Calculated properties

We ran scalar-relativistic Hartree-Fock on the argon–thallium neutral-atom pair in isolation (most stable electronic state found within the spin-unrestricted approach) (remark: unlike r2SCAN's) and found that its net number of unpaired electrons at 0.45 Å is 3. We ran r²SCAN+rVV10 on one Cr atom on free-standing graphene with a six-atom hole (one ring) (where it lands) and found that its net Bader charge of Cr is 1.16 e and its shortest Cr-C distance is 1.97 Å. When acetylacetone (enol) adsorbed on Si(100)-(2×1), with one Cl on each dimer atom (coverage 0.85 per nm², intact) is calculated with RPA@PBEsol//r²SCAN+rVV10 (remark: not checked against measurements), the ΔE_ads (negative means binding) is -0.32 eV. When the H-elimination step cyclo[C(CC)CCHCCHCH]* → cyclo[C(CC)CCCCHCH]* + H* on an Ru(10-11) slab is calculated with harmonic transition-state theory on optB88-vdW//rev-vdW-DF2 (remark: the same calculation in rev-vdW-DF2 missed its lab check on barriers), the 200 °C forward rate constant, log10(k/s⁻¹) is 3.5, the 300 °C forward rate constant, log10(k/s⁻¹) is 5.2, the 400 °C forward rate constant, log10(k/s⁻¹) is 6.4 and the log10(k_rev/s⁻¹) at 300 °C, per site at unit coverages is 6.9. We ran harmonic transition-state theory on rev-vdW-DF2 on the reaction cyclo[CH2CH2CH2CH2CH2]* → cyclo[CH2CH2CH2CH2CH]* + H* on Ir(111) (remark: this method missed its lab check on barriers) and found that its 200 °C forward rate constant, log10(k/s⁻¹) is 7.2, its 300 °C forward rate constant, log10(k/s⁻¹) is 8.2, its 400 °C forward rate constant, log10(k/s⁻¹) is 9.0, its log10(k_rev/s⁻¹) at 300 °C, per site at unit coverages is 7.1 and its log10 of the reactive sticking coefficient at 300 °C is -2.4. When the gas-phase reaction Ti(NMe2)2 → Ti(NMe2) + NMe2 is calculated with a collision-limit estimate on PBE0-D3(BJ) (remark: not checked against measurements), the log10 of an upper bound on the high-pressure rate constant in s⁻¹ at 200 °C is -17.6, the log10 of an upper bound on the high-pressure rate constant in s⁻¹ at 300 °C is -11.1 and the log10 of an upper bound on the high-pressure rate constant in s⁻¹ at 400 °C is -6.6. We ran r²SCAN on r²SCAN+rVV10 geometries on an unsupported 8-cation-layer (011) slab cleaved from ferroelectric o-HfO2 (Pca21) (polar axis [001], NH3-covered surfaces (1 NH3/37 Å² each)) (remark: not checked against measurements; includes the effect of the field from its faces' net charge; it may have no barrier to the lower form; only metastable) and found that its slab energy in excess of the bulk crystal and free NH3 at 0 K, divided by the total area of both surfaces is 1.305 J m-2 and its relative energy ΔE taking the bulk m-phase (P21/c) and isolated NH3 at 0 K as zero is 439.9 meV per cation. When the aqueous oxidation of the Si-Ge bond of Si(OSiH3)(GeH3)2-GeH3 (a cluster model of SiGe under its native oxide) by H2O2 (3 further explicit waters, etchant at 1 mol/L, multistep oxidation) is calculated with PBE0-D3(BJ)/SMD//B3LYP-D4 (remark: this method missed its lab check; ωB97M-V's barriers for Ge and SiGe are far above those from measured etch rates), the activation free energy at 25 °C (largest rise from the reactants or any earlier minimum) is 88.2 kJ/mol and the log10 of the pseudo-first-order Eyring rate constant per bond in s⁻¹ at 25 °C and 1 mol/L etchant is -2.7. We ran DFT-r2SCAN on a W atom (bonded to 1 O at 2.31 Å and 8 W at 2.65 to 3.18 Å; in the electrode's outer plane) in a stack of W(110)/a-SiO2/W(110) MIM structure with 1.8 added oxygen atoms per nm² (remark: one small model of the interface; the stack has a lower, rebuilt form) and found that its ground-state net Bader charge on the tungsten atom is 0.19 e. When the reaction N-H* + Ru(PhEt)(Et-chd) → N-Ru(Et-chd)(PhEt·H)* (Ru(PhEt)(Et-chd) = (1-ethyl-1,4-cyclohexadiene)(ethylbenzene)ruthenium) at a full inhibitor layer of acetylacetone (enol) (bound by Hacac + NH2* → C5H7O2* + NH3; 3.4 per nm²) on a-Si3N4 surface bearing 4.3 NH2 groups and 4.3 NH groups per nm² (lateral cell area: 1.16 nm²) is calculated with r²SCAN+rVV10 (remark: not checked against measurements; from a constrained structure, not a true saddle; its edge-sharing tetrahedra may be unusually reactive; one patch of a glass that a learned potential made; the slab has a lower form), the apparent activation energy relative to the separated reactants is 7.32 eV and the change in transition-state energy due to the inhibitor (inhibited − uninhibited, most favorable site on each) is 6.36 eV. We ran DFT-r2SCAN on SiO2 [P3121, trigonal] (alpha-quartz form, [2-1-13] tensile test, cell otherwise relaxed) (remark: the indices depend on the axes' setting, which may be turned 180° about c from the usual one) and found that its volumetric strain at a tensile strain of 7.2% is 6.8 %, its volumetric strain at a tensile strain of 7.5% is 6.9 %, its volumetric strain at a tensile strain of 8.8% is 7.1 %, its volumetric strain at a tensile strain of 10% is 7.3 %, its volumetric strain at a tensile strain of 12.5% is 7.9 % and its volumetric strain at a tensile strain of 15% is 8.3 %. When NiO(EtCp) adsorbed on Ni(111) is calculated with RPBE//rev-vdW-DF2 (remark: the same calculation in rev-vdW-DF2 missed its lab check), the formation energy ΔE_f with respect to solid nickel and gaseous CH4, H2O and H2 is 8.56 eV.